First-principles data

| Compound | Symmetry | System | Theory | Remark | Surface energy [J/m2] |
|---|---|---|---|---|---|
| GaZnZr4C2 | P-6m2, hexagonal | (11-20) facet, d_slab = 6.6 Å | r2SCAN+SOC | doubtful: it includes the strain energy of another functional's geometry | 1.83 |
| SnFr2I4 | I4/mmm, tetragonal | (001) facet, d_slab = 9.6 Å | PBEsol | - | 0.07 |
| Sc4PdNi3 | R-3m | (10-10) surface, 3.9 Å film | r2SCAN | - | 1.56 |
| Zr5Se4 | I4/m, tetragonal | (110) facet, d_slab = 7.3 Å | PET-OMat-S (machine-learned potential) | - | 0.49 |
| Rh2LaSbAs | P4/nmm, tetragonal | (100) facet, d_slab = 4.4 Å | vdW-DF-C09 | doubtful: it includes the strain energy of another functional's geometry | 1.21 |
| SnPbS2 | Pmmn, orthorhombic | (100) facet, d_slab = 8.2 Å | PET-MAD-S 1.6 (machine-learned potential) | - | 0.21 |
| inverse Heusler Fe2CoSi | F-43m | (110) surface, 5.9 Å film | BEEF-vdW | doubtful: it includes the strain energy of another functional's geometry | 2.32 |
| Pd2Pt5Mg | I4/mmm, tetragonal | (100) facet, d_slab = 5.8 Å | PBEsol | - | 2.17 |
| CaCs2Cl2I2 | I4/mmm, tetragonal | (100) facet, d_slab = 8.1 Å | r2SCAN+D4 | - | 0.24 |
| CrHf2N3 | I4/mmm, tetragonal | (001) facet, d_slab = 6.6 Å | PBEsol | - | 1.13 |
| Hf3P | Cmcm, orthorhombic | (010) facet, d_slab = 5.1 Å | PET-MAD-S 1.6 (machine-learned potential) | - | 2.08 |
| ZnLa2Ca | Immm, orthorhombic | (001) facet, d_slab = 12.3 Å | PET-OMat-S (machine-learned potential) | - | 0.65 |
| Pt2ZrMg3 | Pmc21, orthorhombic | (110) facet, d_slab = 3.7 Å | HSE06 | doubtful: it includes the strain energy of another functional's geometry | 1.35 |
| NiFe2Mn | R-3m, rhombohedral | (11-20) facet, d_slab = 4.9 Å | PET-OMat-S (machine-learned potential) | - | 2.53 |
| GaZn3Pt4 | I4/mmm, tetragonal | (100) facet, d_slab = 6.0 Å | PBEsol | - | 1.75 |
| GaCaLiN2 | P21/c, monoclinic | (010) facet, d_slab = 10.3 Å | PET-OMat-S (machine-learned potential) | - | 1.23 |